Relaxed structures from a DFT study of interstitial Cu in Zn4SeS3 (P-43m)

They can include metastable forms and reference structures, such as a clean host or a free molecule. Learned potentials proposed many of the starting structures, and made any amorphous part.

A periodic cell (CuS18Se6Zn24, charge -1), relaxed in r2SCAN:
49
Lattice="-5.4591 -5.4591 5.4591 -5.4591 5.4591 5.4591 -5.4591 0 -10.9182" pbc="T T T"
Zn -6.979 1.186 -6.936
Se -10.876 0.039 -5.498
Se -5.461 0.019 -5.476
S -8.175 -2.719 -5.402
S -8.172 2.794 -5.297
Zn -9.5 -4.075 -4.056
Zn -6.841 -1.376 -4.037
Zn -9.483 1.38 -4.014
S -2.794 -0.019 -2.772
S -10.757 -2.658 -2.7
S -5.461 -2.717 -2.719
S -8.121 0.032 -2.7
S -13.599 0.151 -2.705
S -10.872 2.737 -2.741
S -5.466 2.726 -2.725
Cu -12.979 -2.075 -2.08
Zn -6.835 -4.032 -1.358
Zn -9.417 -1.354 -1.363
Zn -12.289 1.494 -1.376
Zn -9.511 4.077 -1.417
Zn -4.141 -1.337 -1.346
Zn -6.771 1.354 -1.318
S -8.148 -2.707 0.037
Se -10.916 0.011 0.004
Se -0.027 0.012 0.001
S -8.226 2.715 -0.049
Se -5.336 0.112 0.118
Zn -6.783 -1.324 1.347
Zn -6.953 4.066 1.341
Zn -9.525 -4.016 1.391
Zn -9.528 1.421 1.396
Zn -12.299 -1.353 1.484
Zn -3.447 2.01 2.023
S -5.499 -2.762 2.711
S -2.769 -0.257 2.683
S -8.217 -0.012 2.681
S -5.672 2.72 2.681
S -13.633 0.048 2.777
Zn -6.897 -4.11 3.981
Zn -9.539 -1.387 4.005
Zn -6.93 1.364 4.029
Zn -4.264 4.001 3.999
Zn -4.091 -1.506 4.068
S -8.186 -2.728 5.279
S -8.222 2.702 5.403
Se -10.914 -0.018 5.466
Zn -6.858 -1.422 6.654
Zn -9.53 1.435 6.845
Zn -6.857 3.956 6.8

A periodic cell (CuS36Se12Zn48, charge +1), relaxed in r2SCAN:
97
Lattice="5.4591 10.9182 5.4591 5.4591 5.4591 -10.9182 -5.4591 10.9182 -5.4591" pbc="T T T"
Zn 1.291 17.785 -14.973
S 2.716 16.371 -13.636
Zn 4.056 12.295 -12.312
Zn 1.345 14.922 -12.268
Zn 4.068 23.261 -12.304
Zn 4.051 17.782 -12.215
Se 0.005 10.92 -10.916
Se 5.458 10.917 -10.902
S 2.734 13.638 -10.918
Se 0.002 16.388 -10.909
Se 5.47 16.366 -10.901
S 2.714 19.127 -10.898
Se 5.458 21.844 -10.908
Zn 4.043 9.512 -9.528
Zn 1.406 12.311 -9.514
Zn 6.861 12.329 -9.512
Zn -1.411 14.973 -9.536
Zn 4.048 14.976 -9.515
Zn 1.405 17.777 -9.497
Zn 6.862 17.779 -9.503
Zn 4.061 20.452 -9.501
Zn 6.868 23.236 -9.507
S 5.435 8.2 -8.167
S 2.739 10.925 -8.183
S 8.18 10.941 -8.166
S 5.451 13.646 -8.193
S 0.006 13.659 -8.202
S 2.735 16.378 -8.183
S 8.184 16.373 -8.189
S 5.455 19.108 -8.19
S 2.731 21.843 -8.177
S 8.186 21.832 -8.185
S 5.45 24.563 -8.195
Zn 4.04 6.843 -6.852
Zn 1.453 9.465 -6.915
Zn 6.851 9.526 -6.853
Zn -1.389 12.316 -6.931
Zn 1.4 14.981 -6.867
Zn 6.846 14.974 -6.867
Zn 9.5 17.78 -6.869
Zn 1.395 20.437 -6.864
Zn 6.847 20.433 -6.864
Zn 4.078 12.317 -6.847
Zn 4.067 17.779 -6.85
Zn 4.059 23.236 -6.846
Se 0.007 5.457 -5.453
S 2.729 8.189 -5.451
Se 0.018 10.896 -5.473
S -2.746 13.66 -5.474
S 2.737 13.658 -5.468
S 8.177 13.65 -5.459
Se 0.013 16.399 -5.473
Se 5.463 16.379 -5.458
Se 10.896 16.367 -5.473
S 2.728 19.107 -5.462
S 8.182 19.107 -5.463
Se 5.465 10.922 -5.448
Zn 1.405 6.855 -4.056
Zn -1.395 9.444 -4.054
Zn 4.067 9.523 -4.061
Zn 1.475 12.309 -4.066
Zn 4.071 14.981 -4.06
Zn 9.499 14.973 -4.064
Zn -1.409 15.085 -4.064
Zn 1.411 17.785 -4.051
Zn 6.865 17.773 -4.058
Zn 4.057 20.433 -4.076
Zn 6.867 12.319 -4.047
Cu -1.425 12.368 -4.033
S 2.741 5.463 -2.735
S 0.005 8.174 -2.716
S 5.456 8.192 -2.732
S 2.742 10.913 -2.717
S 5.456 13.646 -2.729
S 0.014 13.665 -2.716
S 2.744 16.385 -2.73
S 8.183 16.375 -2.728
S -0.003 19.11 -2.737
S 5.457 19.107 -2.734
S 2.729 21.828 -2.734
Zn 1.347 4.115 -1.458
Zn 4.057 6.875 -1.404
Zn 1.401 9.519 -1.399
Zn 4.08 12.317 -1.386
Zn 6.848 14.973 -1.407
Zn 4.075 17.774 -1.39
Zn 1.39 20.435 -1.409
Zn 1.467 15.032 -1.339
S 2.725 8.189 -0.002
Se 5.466 10.916 0.006
S 2.737 13.638 0.009
S 8.179 13.649 -0.001
S 2.723 19.105 -0.007
Zn 4.05 9.52 1.39
Zn 6.864 12.318 1.403
Zn 4.055 14.982 1.396
S 5.454 13.647 2.724

A periodic cell (CuS36Se12Zn48, charge -1), relaxed in r2SCAN:
97
Lattice="5.4591 10.9182 5.4591 5.4591 5.4591 -10.9182 -5.4591 10.9182 -5.4591" pbc="T T T"
Zn 2.421 13.002 -13.949
S 2.835 10.728 -13.539
Zn 1.622 14.856 -12.461
Zn 4.104 17.859 -12.27
Se 0.086 16.254 -10.988
Se -0.001 10.933 -10.926
Se 5.506 10.855 -10.869
S 2.706 19.1 -10.876
S 2.78 13.612 -10.753
Zn 4.027 9.5 -9.5
Zn 1.398 12.29 -9.458
Zn -1.359 14.939 -9.55
Zn 4.088 14.987 -9.457
Zn 1.377 17.71 -9.541
Zn 4.038 20.43 -9.493
S 2.7 5.471 -8.173
S 5.434 8.182 -8.177
S -2.708 10.934 -8.215
S -0.013 13.611 -8.152
S 5.481 13.621 -8.17
S 2.721 16.37 -8.16
S 8.192 16.379 -8.183
S -0.008 19.063 -8.197
S 5.444 19.085 -8.179
S 2.698 21.815 -8.181
S 5.293 24.579 -8.248
S 2.71 10.876 -8.144
Zn 4.066 12.281 -6.857
Zn 1.392 14.95 -6.853
Zn 6.851 14.974 -6.871
Zn 9.525 17.786 -6.851
Zn 1.377 20.405 -6.868
Zn 4.023 23.227 -6.878
Zn 4.11 6.788 -6.837
Zn 1.367 9.479 -6.816
Zn 6.853 9.484 -6.849
Zn -1.37 12.25 -6.802
Zn 4.041 17.769 -6.848
Zn 6.838 20.39 -6.83
Se -0.009 5.473 -5.461
S 2.765 8.147 -5.472
S -2.716 13.64 -5.481
S 2.72 13.602 -5.467
S 8.172 13.63 -5.496
Se 5.452 16.366 -5.461
S 2.717 19.102 -5.454
Se -0.071 10.79 -5.37
Se 5.467 10.899 -5.449
Se 0.009 16.36 -5.446
S 8.18 19.072 -5.433
Zn 1.455 6.831 -4.06
Zn 4.061 9.489 -4.066
Zn 1.375 12.248 -4.083
Zn 6.866 12.312 -4.064
Zn -4.068 12.37 -4.066
Zn -1.389 14.942 -4.062
Zn 4.053 14.943 -4.086
Zn 9.436 15.024 -4.096
Zn 4.062 20.441 -4.081
Zn 1.399 17.772 -4.047
Zn 6.843 17.767 -4.045
Zn -1.551 9.385 -3.832
S 2.74 16.349 -2.761
S 2.772 5.416 -2.749
S 0.169 8.158 -2.675
S 2.759 10.912 -2.736
S -2.702 11.118 -2.701
S 0.041 13.637 -2.75
S 5.462 13.642 -2.739
S -2.734 16.327 -2.734
S -0.033 19.093 -2.745
S 5.45 19.107 -2.748
Zn 1.368 20.486 -1.483
Zn 1.419 4.041 -1.427
Zn 4.062 6.821 -1.393
Zn 1.466 9.528 -1.366
Zn 4.074 12.307 -1.413
Zn 1.425 14.968 -1.423
Zn 6.837 14.98 -1.397
Zn -1.404 17.717 -1.407
Zn 4.042 17.766 -1.44
Zn -1.303 6.868 -1.307
S 2.675 19.123 -0.176
Se 0.002 0.017 0
S 2.754 8.162 0.027
Se 0.015 10.915 0.016
Se 5.467 10.908 -0.003
S 2.743 13.63 -0.016
S 8.172 13.648 -0.009
Se -0.038 16.284 -0.039
Cu 0.75 18.315 0.734
Zn 1.419 6.835 1.419
Zn 4.054 9.522 1.397
Zn 1.409 12.321 1.405
Zn 6.879 12.314 1.392
Zn 4.089 14.934 1.382
S 5.485 13.615 2.726

A periodic cell (CuS36Se12Zn48, atomic moments summing to 0.6 μB), relaxed in r2SCAN:
97
Lattice="5.4591 10.9182 5.4591 5.4591 5.4591 -10.9182 -5.4591 10.9182 -5.4591" pbc="T T T"
Se 0.008 16.378 -16.353
Zn 1.403 17.787 -14.943
S 2.721 10.914 -13.632
S 2.662 16.232 -13.584
Zn 4.044 12.306 -12.301
Zn 1.312 14.838 -12.259
Zn 4.026 17.787 -12.324
Zn 4.072 23.231 -12.298
Se 5.453 10.913 -10.908
S 2.719 13.601 -10.878
Se -0.005 16.362 -10.903
Se 5.433 16.377 -10.925
S 2.716 19.094 -10.91
Se 5.467 21.829 -10.901
Zn 4.05 9.5 -9.529
Zn 1.387 12.279 -9.497
Zn 6.865 12.312 -9.51
Zn -1.423 14.967 -9.526
Zn 4.042 14.964 -9.517
Zn 6.852 17.746 -9.515
Zn 1.404 17.755 -9.503
Zn 4.06 20.415 -9.523
Zn 6.855 23.233 -9.497
S 2.729 5.453 -8.175
S 0.007 8.197 -8.187
S 5.443 8.179 -8.18
S 2.738 10.905 -8.174
S 8.183 10.92 -8.165
S -0.004 13.642 -8.201
S 5.453 13.634 -8.189
S 2.719 16.351 -8.173
S 8.183 16.351 -8.183
S -0.001 19.08 -8.176
S 5.455 19.083 -8.191
S 2.718 21.809 -8.191
S 5.395 24.511 -8.19
Zn 1.438 9.482 -6.884
Zn 6.851 9.496 -6.859
Zn -1.411 12.32 -6.911
Zn 1.386 14.953 -6.852
Zn 6.846 14.955 -6.859
Zn 4.06 17.748 -6.856
Zn 9.511 17.743 -6.85
Zn 1.398 20.41 -6.865
Zn 6.844 20.417 -6.866
Zn 4.065 6.842 -6.843
Zn 4.074 12.304 -6.849
Zn 4.017 23.2 -6.842
S -2.778 13.697 -5.578
Se 0.006 5.459 -5.451
S 2.753 13.648 -5.462
S 8.183 13.639 -5.454
Se 5.474 16.374 -5.452
S 2.731 19.083 -5.462
S 8.183 19.093 -5.463
Se 5.453 21.819 -5.456
S 2.743 8.198 -5.448
Se 0.003 10.921 -5.436
Se 5.466 10.909 -5.449
Se -0.002 16.354 -5.442
Zn 1.407 6.876 -4.069
Zn 4.077 14.974 -4.058
Zn 9.506 14.976 -4.059
Zn 1.402 17.765 -4.051
Zn 4.046 20.42 -4.07
Zn -1.416 9.453 -4.033
Zn 4.083 9.512 -4.036
Zn 1.487 12.326 -4.029
Zn 6.865 12.311 -4.048
Cu -1.483 12.412 -3.969
Zn -1.425 14.983 -4.026
Zn 6.87 17.772 -4.046
S 2.73 5.478 -2.755
S 0.003 8.168 -2.715
S 2.753 10.899 -2.702
S 5.46 13.638 -2.722
S 0.135 13.699 -2.677
S 2.778 16.407 -2.733
S -0.002 19.097 -2.727
S 2.722 21.812 -2.731
Zn 1.321 4.109 -1.509
Zn 4.058 6.832 -1.387
Zn 1.385 9.51 -1.388
Zn 4.083 12.31 -1.375
Zn 6.849 14.973 -1.395
Zn 4.087 17.792 -1.389
Zn 1.384 20.426 -1.392
Zn 1.524 15.042 -1.331
S 2.723 8.174 -0.005
Se 5.461 10.883 0.006
S 2.76 13.624 0.039
S 8.167 13.634 0.008
S 2.721 19.093 0
Zn 4.043 9.495 1.397
Zn 6.849 12.29 1.399
Zn 4.057 14.988 1.41
S 5.423 13.614 2.706

A periodic cell (CuS18Se6Zn24, charge -1), relaxed in r2SCAN:
49
Lattice="-5.4591 -5.4591 5.4591 -5.4591 5.4591 5.4591 -5.4591 0 -10.9182" pbc="T T T"
S -7.963 -0.442 -8.031
Zn -7.206 1.805 -7.286
Zn -9.511 -1.586 -6.786
Se -5.561 0.114 -5.608
Se -10.847 -0.002 -5.518
S -8.12 -2.818 -5.399
S -8.179 2.797 -5.354
Zn -4.123 1.348 -4.154
Zn -12.25 -1.409 -4.057
Zn -6.772 -1.357 -4.148
Zn -9.42 1.336 -4.08
Zn -12.186 3.873 -4.133
Zn -9.471 -4.103 -4.037
S -10.724 -2.654 -2.772
S -2.777 0.019 -2.78
S -13.608 0.07 -2.759
S -8.071 0.008 -2.744
S -10.785 2.648 -2.747
Zn -4.049 -1.442 -1.48
Zn -6.835 1.516 -1.454
Zn -6.826 -4.029 -1.438
Zn -14.925 -1.396 -1.405
Zn -9.392 -1.371 -1.415
Zn -12.269 1.434 -1.434
Zn -9.564 4.133 -1.399
Se -5.535 -0.071 -0.138
Se -10.873 -0.012 -0.056
S -8.195 2.78 -0.061
S -8.169 -2.77 -0.01
Se -16.37 0.001 0.004
Zn -9.482 1.403 1.309
Zn -6.908 4.131 1.335
Zn -6.844 -1.453 1.368
Zn -12.276 -1.354 1.403
Cu -3.966 0.045 1.437
Zn -3.384 2.387 1.99
S -8.14 0.029 2.622
S -10.887 2.704 2.638
S -5.457 -2.792 2.697
S -10.872 -2.699 2.676
S -13.603 -0.004 2.748
S -5.59 2.86 2.708
Zn -9.496 -1.319 3.943
Zn -6.871 -4.106 4.029
Zn -6.8 1.368 3.98
S -8.118 -2.595 5.242
Se -10.89 0.017 5.41
S -8.155 2.689 5.364
Zn -9.472 1.419 6.813

A periodic cell (CuS36Se12Zn48, charge -1), relaxed in r2SCAN:
97
Lattice="5.4591 10.9182 5.4591 5.4591 5.4591 -10.9182 -5.4591 10.9182 -5.4591" pbc="T T T"
Se -0.005 16.36 -16.339
S 0.083 13.565 -13.614
Zn 4.041 12.325 -12.289
Zn 1.345 15.038 -12.266
Zn 4.047 17.767 -12.302
Se -0.128 16.496 -11.038
Se 0.016 10.902 -10.896
Se 5.448 10.911 -10.916
S 2.707 13.667 -10.917
Se 5.454 16.373 -10.9
S 2.737 19.093 -10.891
S -2.698 13.568 -10.83
Zn -1.353 15.039 -9.564
Zn 1.329 17.723 -9.581
Zn 4.077 9.481 -9.461
Zn 1.414 12.331 -9.501
Zn 4.041 14.97 -9.519
Zn 6.862 17.771 -9.507
Zn 4.049 20.444 -9.53
Zn 2.039 7.821 -8.883
S 5.635 8.236 -8.215
S 2.747 10.983 -8.166
S 5.46 13.621 -8.221
S -0.002 13.667 -8.205
S 2.706 16.384 -8.209
S 0.014 19.096 -8.174
S 5.443 19.114 -8.208
S 2.741 21.84 -8.177
S -2.749 10.92 -8.148
Zn 3.683 7.278 -7.234
Zn -1.376 12.327 -6.872
Zn 6.85 14.944 -6.892
Zn 1.395 14.972 -6.872
Zn 4.003 17.839 -6.908
Zn 1.383 20.442 -6.871
Zn 6.842 20.47 -6.918
Zn 1.449 9.488 -6.834
Zn 6.922 9.533 -6.835
Zn 4.074 12.341 -6.836
Zn 4.085 23.223 -6.829
Se 5.335 16.299 -5.579
S 8.228 19.186 -5.628
Se 0.028 5.442 -5.46
Se -0.006 10.914 -5.462
S -2.715 13.638 -5.478
S 2.688 13.623 -5.451
S 8.186 13.595 -5.497
Se 0.013 16.371 -5.453
S 2.7 19.115 -5.471
S -2.721 8.177 -5.446
Se 5.461 10.904 -5.449
S 2.695 8.234 -5.284
Zn -1.386 9.511 -4.05
Zn -4 12.295 -4.056
Zn 1.366 12.294 -4.051
Zn 6.857 12.297 -4.053
Zn 9.607 14.799 -4.084
Zn 4.02 14.945 -4.067
Zn -1.403 14.963 -4.076
Zn 3.997 20.467 -4.072
Zn 1.396 6.834 -3.999
Zn 4.069 9.536 -3.992
Cu 6.897 16.417 -3.995
Zn 1.412 17.766 -4.05
S 2.734 5.434 -2.704
S -2.693 5.463 -2.744
S -0.017 8.177 -2.704
S -2.71 10.895 -2.711
S 2.703 10.926 -2.693
S -0.019 13.639 -2.722
S 5.415 13.601 -2.725
S 2.718 16.35 -2.719
S -2.702 16.385 -2.747
S 0.022 19.115 -2.736
S 5.295 19.186 -2.686
S 8.373 15.968 -2.542
Zn 1.388 4.046 -1.39
Zn 4.071 6.841 -1.406
Zn 1.381 9.502 -1.388
Zn 4.022 12.299 -1.369
Zn 1.378 14.957 -1.395
Zn 4.049 17.743 -1.388
Zn -1.374 17.762 -1.438
Zn 1.401 20.435 -1.36
Zn 6.836 14.806 -1.3
S 2.735 8.173 -0.012
Se 5.453 10.912 0.012
S 2.723 13.656 0.023
Se 0.005 16.379 -0.001
Zn 1.403 6.83 1.375
Zn 4.055 9.497 1.385
Zn 4.092 14.975 1.405
Zn 1.451 17.75 1.399
Zn 6.855 12.288 1.452
S 2.728 10.893 2.72
S 5.461 13.628 2.737
Zn 4.064 12.278 4.055

A periodic cell (CuS18Se6Zn24, net moment 1 μB), relaxed in HSE06:
49
Lattice="-5.4591 -5.4591 5.4591 -5.4591 5.4591 5.4591 -5.4591 0 -10.9182" pbc="T T T"
Zn -6.879 1.374 -6.877
S -8.286 -2.654 -5.639
Se -10.908 -5.43 -5.465
Se -5.511 -0.046 -5.465
S -8.219 2.711 -5.504
Zn -9.551 1.397 -4.105
Zn -4.094 1.362 -4.09
Zn -9.511 -4.013 -4.044
Zn -6.936 -1.415 -4.037
S -10.971 -2.727 -2.752
S -2.697 0.039 -2.761
S -10.971 2.681 -2.761
S -5.467 2.708 -2.76
S -5.342 -2.664 -2.68
S -8.23 0.027 -2.746
Zn -9.511 -1.445 -1.485
Zn -12.402 1.381 -1.479
Zn -6.926 -4.028 -1.449
Zn -3.948 -1.322 -1.355
Zn -6.872 1.403 -1.426
Zn -9.606 3.917 -1.345
S -8.25 -2.735 -0.022
Se -10.955 -0.015 -0.023
Se -5.473 0.011 -0.028
S -8.185 2.685 0.021
Zn -6.897 -1.4 1.331
Zn -12.368 -1.471 1.394
Zn -1.384 -1.382 1.383
Zn -9.497 1.387 1.423
Zn -4.09 1.437 1.355
Cu -12.404 1.475 1.43
Zn -6.865 4.076 1.369
S -5.504 -2.731 2.635
S -2.739 0.045 2.647
S -8.191 -0.029 2.713
S -5.49 2.736 2.706
S -13.744 -0.156 2.775
Zn -4.147 -1.322 3.88
Zn -6.841 -4.036 4.039
Zn -9.55 -1.4 4.028
Zn -6.882 1.402 4.034
Zn -4.099 4.059 4.039
S -8.21 -2.724 5.41
Se -10.958 0.014 5.395
Se -5.483 -0.007 5.413
S -8.165 2.729 5.468
Zn -6.887 -1.405 6.808
Zn -9.546 1.39 6.803
S -8.24 -0.035 8.133

A periodic cell (CuS18Se6Zn24, charge +3), relaxed in HSE06:
49
Lattice="-5.4591 -5.4591 5.4591 -5.4591 5.4591 5.4591 -5.4591 0 -10.9182" pbc="T T T"
S -8.124 -0.001 -8.223
Zn -6.842 1.377 -6.857
S -8.161 -2.678 -5.474
Se -5.42 0.021 -5.465
S -8.176 2.735 -5.465
Zn -9.516 1.368 -4.085
Zn -12.266 4.064 -4.097
Zn -9.547 -3.868 -3.983
Zn -12.309 -1.369 -4.049
Zn -6.814 -1.36 -4.044
S -10.842 2.777 -2.792
S -10.963 -2.691 -2.695
S -5.444 -2.696 -2.729
S -13.657 0.014 -2.662
S -8.217 -0.025 -2.727
S -2.636 -0.006 -2.706
S -5.365 2.578 -2.602
Zn -12.243 1.583 -1.5
Zn -6.805 -4.048 -1.428
Zn -9.56 -1.395 -1.402
Zn -3.975 -1.447 -1.427
Zn -6.967 1.355 -1.371
Zn -9.501 4.093 -1.421
S -8.206 -2.742 -0.044
Cu -13.629 -0.119 -0.014
Se -16.211 0.012 -0.041
Se -11.052 -0.024 0.021
Se -5.407 -0.046 -0.031
S -8.231 2.717 -0.015
Zn -6.866 4.047 1.344
Zn -9.437 -4.12 1.42
Zn -6.958 -1.439 1.393
Zn -9.569 1.429 1.414
Zn -3.999 1.354 1.36
Zn -12.186 -1.62 1.579
S -13.603 -0.003 2.636
S -5.51 2.615 2.613
S -5.421 -2.655 2.655
S -8.238 -0.021 2.678
Zn -4.166 3.866 3.876
Zn -6.775 -4.001 4.014
Zn -4.037 -1.349 4.022
Zn -6.876 1.34 4.035
Zn -9.47 -1.409 4.112
Se -10.902 -0.006 5.447
Se -5.461 -0.015 5.438
S -8.124 2.718 5.445
S -8.118 -2.747 5.46
Zn -9.512 1.422 6.823

A periodic cell (CuS18Se6Zn24, charge +2, net moment 1 μB), relaxed in HSE06:
49
Lattice="-5.4591 -5.4591 5.4591 -5.4591 5.4591 5.4591 -5.4591 0 -10.9182" pbc="T T T"
Zn -6.921 1.398 -6.893
S -8.236 -2.733 -5.476
Se -5.475 0.028 -5.515
S -8.231 2.728 -5.494
Zn -9.701 -4.052 -4.084
Zn -6.901 -1.249 -4.099
Zn -9.565 1.408 -4.107
S -2.743 -0.005 -2.785
S -10.94 2.739 -2.771
S -10.986 -2.698 -2.73
S -8.235 0.035 -2.744
S -5.475 2.727 -2.744
Zn -9.465 -1.468 -1.498
Zn -12.354 1.401 -1.53
Zn -6.863 1.403 -1.425
Zn -9.595 4.003 -1.38
Zn -6.902 -4.071 -1.28
Zn -3.935 -1.302 -1.319
S -8.239 -2.715 0.007
Se -10.926 -0.009 -0.035
Se -5.498 -0.028 -0.043
S -8.185 2.74 -0.04
Cu -12.318 1.399 1.344
Zn -9.56 -4.065 1.392
Zn -12.351 -1.498 1.379
Zn -6.866 -1.412 1.389
Zn -1.434 -1.403 1.362
Zn -9.39 1.401 1.387
Zn -4.085 1.397 1.353
Zn -6.852 4.051 1.383
S -5.48 -2.748 2.698
S -13.693 0.016 2.705
S -8.186 -0.02 2.718
S -2.752 -0.003 2.68
S -10.993 2.689 2.666
S -5.476 2.711 2.693
Zn -4.154 -1.331 3.947
Zn -6.889 -4.054 4.029
Zn -9.53 -1.41 4.036
Zn -6.851 1.391 4.034
Zn -4.096 4.049 4.016
S -8.216 -2.743 5.424
Se -10.92 -0.023 5.438
Se -5.481 -0.017 5.442
S -8.198 2.694 5.431
Se -5.506 5.437 5.408
Zn -6.914 -1.396 6.81
Zn -9.547 1.395 6.832
S -8.23 -0.011 8.155

A periodic cell (CuS18Se6Zn24, charge +2, net moment 1 μB), relaxed in DD-RSH-CAM with forces of up to 0.15 eV/Å left:
49
Lattice="-5.4591 -5.4591 5.4591 -5.4591 5.4591 5.4591 -5.4591 0 -10.9182" pbc="T T T"
Zn -6.924 1.399 -6.9
Se -5.454 0.053 -5.527
S -8.235 2.714 -5.501
S -8.191 -2.738 -5.428
Zn -9.762 -4.057 -4.089
Zn -6.882 -1.172 -4.085
Zn -9.563 1.407 -4.108
S -5.509 -2.722 -2.782
S -2.746 -0.006 -2.784
S -10.948 2.746 -2.788
S -10.996 -2.693 -2.736
S -8.24 0.059 -2.725
S -5.473 2.713 -2.741
Zn -12.338 1.383 -1.566
Zn -9.466 -1.477 -1.504
Zn -6.855 1.405 -1.401
Zn -9.607 3.981 -1.374
Zn -3.981 -1.32 -1.35
Zn -6.887 -4.052 -1.245
S -8.228 -2.697 0.018
Se -10.906 -0.032 -0.049
Se -5.492 -0.022 -0.024
S -8.184 2.753 -0.035
Zn -1.451 -1.409 1.34
Zn -9.538 -4.058 1.399
Zn -12.334 -1.55 1.358
Zn -6.859 -1.398 1.407
Cu -12.337 1.408 1.357
Zn -9.387 1.388 1.37
Zn -4.086 1.39 1.362
Zn -6.851 4.053 1.396
S -5.48 -2.764 2.703
S -13.681 0.013 2.684
S -8.191 -0.013 2.728
S -2.742 -0.016 2.687
S -5.473 2.706 2.699
Zn -4.174 -1.321 3.932
Zn -6.904 -4.061 4.025
Zn -9.528 -1.412 4.034
Zn -6.851 1.39 4.037
Zn -4.09 4.044 4.008
S -8.223 -2.75 5.424
Se -10.921 -0.025 5.44
S -8.212 2.692 5.418
Se -5.511 5.426 5.392
Se -5.483 -0.024 5.455
Zn -6.929 -1.402 6.805
Zn -9.544 1.395 6.824
S -8.231 -0.01 8.15

A periodic cell (CuS18Se6Zn24, charge +1), relaxed in DD-RSH-CAM with forces of up to 0.17 eV/Å left:
49
Lattice="-5.4591 -5.4591 5.4591 -5.4591 5.4591 5.4591 -5.4591 0 -10.9182" pbc="T T T"
Zn -6.904 1.395 -6.892
S -8.233 -2.714 -5.499
Se -5.467 0.025 -5.511
S -8.226 2.721 -5.497
Zn -9.655 -4.067 -4.098
Zn -6.879 -1.295 -4.094
Zn -9.553 1.397 -4.104
S -10.97 -2.719 -2.751
S -2.748 -0.003 -2.767
S -10.941 2.731 -2.773
S -5.473 -2.714 -2.743
S -8.224 0.023 -2.748
S -5.477 2.722 -2.749
Zn -9.5 -1.447 -1.48
Zn -12.348 1.387 -1.5
Zn -4.023 -1.349 -1.373
Zn -6.866 1.397 -1.418
Zn -9.582 4.008 -1.389
Zn -6.875 -4.065 -1.321
Se -10.915 -0.024 -0.053
S -8.227 -2.719 -0.009
Se -5.488 -0.008 -0.024
S -8.195 2.734 -0.031
Zn -9.545 -4.065 1.387
Zn -12.34 -1.471 1.365
Zn -6.874 -1.4 1.38
Zn -1.433 -1.403 1.363
Cu -12.355 1.435 1.379
Zn -9.466 1.39 1.377
Zn -4.089 1.403 1.363
Zn -6.868 4.055 1.385
S -5.484 -2.743 2.696
S -13.686 -0.005 2.712
S -8.198 -0.013 2.714
S -2.752 0 2.687
S -5.482 2.717 2.703
Zn -6.888 -4.057 4.029
Zn -9.533 -1.407 4.033
Zn -4.139 -1.347 3.969
Zn -6.872 1.397 4.036
Zn -4.092 4.051 4.021
S -8.215 -2.74 5.426
Se -10.926 -0.026 5.442
Se -5.487 -0.008 5.437
S -8.21 2.714 5.433
Se -5.504 5.436 5.407
Zn -6.902 -1.399 6.812
Zn -9.546 1.395 6.826
S -8.227 -0.013 8.15

A periodic cell (CuS18Se6Zn24, net moment 1 μB), relaxed in DD-RSH-CAM:
49
Lattice="-5.4591 -5.4591 5.4591 -5.4591 5.4591 5.4591 -5.4591 0 -10.9182" pbc="T T T"
Zn -6.88 1.367 -6.874
S -8.274 -2.663 -5.641
Se -10.898 -5.421 -5.456
Se -5.515 -0.059 -5.461
S -8.222 2.709 -5.513
Zn -9.552 1.405 -4.106
Zn -4.096 1.355 -4.089
Zn -9.514 -3.994 -4.026
Zn -6.953 -1.411 -4.02
S -2.697 0.038 -2.758
S -10.972 2.686 -2.764
S -5.459 2.706 -2.758
S -10.99 -2.719 -2.743
S -8.238 0.046 -2.737
Zn -9.507 -1.448 -1.49
Zn -12.4 1.373 -1.495
Zn -6.944 -4.01 -1.446
Zn -3.95 -1.328 -1.358
Zn -6.871 1.411 -1.426
Zn -9.6 3.917 -1.351
S -8.261 -2.728 -0.005
Se -10.952 -0.019 -0.026
Se -5.473 0.01 -0.032
S -8.181 2.692 0.024
Zn -6.893 -1.399 1.334
Zn -12.364 -1.488 1.389
Zn -1.384 -1.377 1.381
Zn -9.482 1.38 1.42
Zn -4.092 1.436 1.353
Cu -12.395 1.466 1.421
Zn -6.862 4.08 1.37
S -5.501 -2.734 2.637
S -2.74 0.045 2.646
S -8.186 -0.034 2.719
S -5.492 2.734 2.706
S -13.733 -0.156 2.764
S -10.799 2.787 2.769
Zn -4.142 -1.326 3.882
Zn -6.837 -4.038 4.042
Zn -9.551 -1.399 4.032
Zn -6.881 1.401 4.036
Zn -4.105 4.06 4.039
S -8.211 -2.727 5.408
Se -10.966 0.023 5.386
Se -5.477 -0.009 5.413
S -8.164 2.728 5.469
Zn -6.89 -1.404 6.803
Zn -9.548 1.389 6.799
S -8.247 -0.04 8.127

A periodic cell (CuS18Se6Zn24, charge -1), relaxed in DD-RSH-CAM:
49
Lattice="-5.4591 -5.4591 5.4591 -5.4591 5.4591 5.4591 -5.4591 0 -10.9182" pbc="T T T"
Zn -7.022 -1.491 -9.302
S -8.176 0.258 -8.197
Zn -9.306 -1.47 -7.041
Zn -6.827 1.539 -6.853
Zn -9.56 4.042 -6.807
Se -5.479 -0.005 -5.513
S -8.187 2.743 -5.411
S -8.171 -2.761 -5.346
Zn -9.573 -4.111 -4.091
Zn -9.505 1.347 -4.094
Zn -6.856 -1.382 -4.046
S -10.86 -2.702 -2.762
S -2.757 0.044 -2.803
S -5.452 2.708 -2.759
S -5.476 -2.724 -2.737
S -8.153 0.02 -2.721
S -10.779 2.69 -2.702
S -13.55 -0.178 -2.637
Zn -4.066 -1.33 -1.493
Zn -9.5 -1.375 -1.44
Zn -6.84 1.415 -1.39
Zn -9.462 4.055 -1.39
Zn -12.234 1.424 -1.326
S -8.195 -2.735 -0.067
Se -10.873 -0.029 0.04
Se -5.438 0.019 0.007
S -8.172 2.721 0.021
Se -0.105 -0.078 0.056
Zn -9.543 -4.045 1.321
Zn -12.318 -1.399 1.416
Zn -6.942 -1.355 1.353
Zn -9.526 1.429 1.406
Zn -4.07 1.53 1.363
Zn -6.869 4.083 1.404
S -5.614 -2.716 2.68
S -13.67 -0.007 2.693
S -8.206 0.026 2.702
S -5.491 2.763 2.724
Zn -9.512 -1.394 4.001
Zn -12.342 1.349 4.005
Zn -6.818 1.354 4.035
Zn -6.87 -4.105 4.051
S -8.188 2.759 5.263
S -8.18 -2.698 5.387
Se -10.965 -0.079 5.377
Se -5.368 -0.072 5.363
Cu -10.235 2.02 6.077
Zn -6.813 -1.409 6.791
Zn -8.553 2.068 7.816
